Computed values

Compound; Symmetry; Functional; Theoretical widest gap near the Fermi level [eV]; Theoretical gap between filled and empty levels [eV]
AlBN2; P-4m2; r2SCAN0; 5.052; 5.052
trigonal Hf2Ti2S5Se3; P3m1; HSE06+D3(BJ); 0.562; 0.562